First-principles data

ZnSnAsP in I212121, Li on Zn's site | HSE06 hybrid DFT | (-/0) charge transition level above the VBM 0.02 eV | (-/0) charge transition level below the CBM 1.12 eV
CaPdSi(010) slab in P2₁/c, No. 14, outermost layer CaPdSi, subsurface CaPdSi | r2SCAN meta-GGA | outward displacement of the outermost Ca atoms relative to the slab centre 0.04 Å | outward displacement of the outermost Si atoms relative to the slab centre -0.09 Å | outward displacement of the outermost Pd atoms relative to the slab centre -0.14 Å
HoCrB4 in Pbam, (100) surface, ending in B (out of HoCrB2) over B, HoCrB (out of HoCrB2) and B | r2SCAN meta-GGA (remark: 4f moments left out) | atom-projected moment m of the Cr atoms closest to the surface 1.18 Bohr magnetons
Sr₃(AsO₄)₂(0001) slab in R3̄m, No. 166, outermost layer Sr, subsurface 3 O, from the bulk band edges | r2SCAN meta-GGA | ionization potential (IP) 4.92 eV